Calculated properties

Mo (Im-3m), under hydrostatic tension by r²SCAN => d(Mo–Mo) of the most stretched bond at a mean linear strain of 0% 2.729 Å, d(Mo–Mo) of the most stretched bond at a mean linear strain of 0.8% 2.751 Å, d(Mo–Mo) of the most stretched bond at a mean linear strain of 2% 2.784 Å, d(Mo–Mo) of the most stretched bond at a mean linear strain of 4% 2.838 Å